DFT results

orthorhombic Sn$_{2}$GeSi$_{5}$ in Cmm2 was studied in SevenNet-0 (machine-learned potential), where its elastic Debye temperature equals 301.6 K. Within r2SCAN+rVV10, trigonal TaSn$_{2}$Se$_{4}$Te$_{2}$ in P3m1 is found to have a density of states within about 0.2 eV of the Fermi level of 0.451 states/eV per atom. tetragonal Al$_{2}$Cu$_{2}$NiPtTa$_{2}$ in P$\bar{4}$m2 was studied in DFT (r2SCAN), where its volume equals 14 Å³ per atom. tetragonal Zr$_{4}$NO in I4$_{1}$md (under uniaxial strain of -1% in the [001] direction) was studied in DFT (r2SCAN), where its volume equals 16 Å³ per atom. monoclinic Sn$_{2}$InSb$_{3}$ in Cm was studied in hybrid DFT (HSE06), where its density of states within about 0.4 eV of the Fermi level equals 0.274 states/eV per atom. Within mBEEF, alpha-CdUO$_{4}$ ((0001) plane strained biaxially by +4.5%, remaining dimensions unchanged) is found to have a hole mass (harmonic mean over directions) of 2.206 m_e, an energy relative to the unstrained cell of 47.57 meV/atom and a mean in-plane stress, positive in tension of 12.02 GPa. Within hybrid DFT (HSE06), rhombohedral TiIn$_{2}$CoO$_{6}$ in R3 (under biaxial strain of +0.75% in the (0001) plane) is found to have a calculated band gap of 2.9 eV. Within DFT (r2SCAN), InAl5P2As4 in P3m1 (at 1.5 GPa) is found to have a mean electron mass of 0.34 electron masses. tetragonal Zr$_{3}$B$_{2}$ in P4/mbm was studied in DFT (PBEsol), where its elastic constant C33 equals 226.9 GPa, its elastic constant C44 equals 96.70 GPa, its Poisson's ratio (Hill average) equals 0.279, its longitudinal speed of sound in a polycrystal equals 6.274 km/s, its transverse speed of sound in a polycrystal equals 3.474 km/s and its elastic Debye temperature equals 470.3 K. Within vdW-DF3-opt1, hexagonal MoZnN$_{2}$ in P6$_{3}$mc is found to have a volume of 10 Å³ per atom. Within hybrid DFT (HSE06), monoclinic Ti$_{3}$Ni$_{2}$O$_{8}$ in C2/m (remark: doubtful: it includes the strain energy of another functional's geometry) is found to have an energy of formation of -2.7 eV per atom. tetragonal Mn$_{5}$Ti$_{4}$Y in P4/mmm was studied in DFT (PBEsol), where its volume equals 14 Å³ per atom. Within PET-OMat-S (machine-learned potential), tetragonal MgAuPd$_{2}$ in P4$_{2}$/mmc is found to have an elastic constant C11 of 118.4 GPa, an elastic constant C12 of 129.7 GPa, an elastic constant C13 of 115.4 GPa, an elastic constant C33 of 130.8 GPa and an elastic constant C44 of 76.78 GPa. Within PBEsol+DMFT, tetragonal Al$_{3}$Ni$_{2}$ in I4/mmm (under uniaxial strain of -1.2% in the [100] direction) is found to have a calculated band gap of 0.0 eV. tetragonal FeN in I4/mmm was studied in DFT (PBEsol), where its density of states within about 0.4 eV of the Fermi level equals 1.148 states/eV per atom and its largest spin moment on one atom equals 2.047 μB. ScTi3N4 in P63/mmc was studied in MACE-MPA-0 (machine-learned potential) (remark: without LO-TO splitting), where its top optical phonon equals 603 cm⁻¹. Within PBEsol+DMFT, monoclinic Sn$_{6}$Ru$_{5}$Co in C2/m is found to have a largest lasting moment of a d shell in the paramagnet of 1.290 μB, a largest instantaneous moment of a d shell of 1.701 μB and a mass enhancement of the quasiparticles of 2.208. Within SevenNet-0 (machine-learned potential), tetragonal PtBa$_{2}$KO$_{6}$ in P4/mmm is found to have an elastic constant C44 of 24.50 GPa, a Poisson's ratio (Hill average) of 0.300, a longitudinal speed of sound in a polycrystal of 4.357 km/s, a transverse speed of sound in a polycrystal of 2.329 km/s and an elastic Debye temperature of 307.4 K. In the lab, unstrained AlFe3 (AlFe3-type ordered, Fm-3m) shows a magnetic anisotropy constant of -0.008 MJ/m³ (298 K, K1, annealed, ordered). In the lab, unstrained AlFe3 (Fm-3m) shows an ordered moment of 2.14 μB (for Fe, Fe I site). D03-ordered AlFe$_{3}$ (under uniaxial strain of -2.4% in the [111] direction) was studied in DFT (PBEsol), where its density of states within about 0.2 eV of the Fermi level equals 0.909 states/eV per atom, its mean Fermi velocity equals 2.284 10⁵ m/s, its spin polarisation near the Fermi level equals -28.12 %, its largest spin moment on one atom equals 2.271 μB, its magnetocrystalline anisotropy (positive for an easy axis) equals -0.028 meV/atom and its magnetocrystalline anisotropy per volume (positive for an easy axis) equals -0.400 MJ/m³. Within DFT (r2SCAN), CsKNH5 in Cm is found to have a mean electron mass of 1.00 electron masses. Within OFR2, tetragonal CuUP$_{2}$ in I4/mmm (remark: doubtful: it includes the strain energy of another functional's geometry) is found to have an energy of formation of -0.7 eV per atom. Within DFT (PBEsol), Cs2NaP in P63/mmc is found to have a calculated smallest direct gap of 0.550 eV. tetragonal U$_{2}$N$_{2}$Te in I4/mmm ([100], [001] shear strain component = +1.8%) was studied in DFT (PBEsol), where its density of states within about 0.2 eV of the Fermi level equals 1.451 states/eV per atom, its spin polarisation near the Fermi level equals 97.96 %, its largest spin moment on one atom equals 1.461 μB, its energy relative to the unstrained cell equals 0.698 meV/atom and its shear stress equals 0.684 GPa. Within PET-OMat-S (machine-learned potential), orthorhombic VNbTi$_{2}$Si$_{4}$ in Pmmm is found to have a volume of 15 Å³ per atom.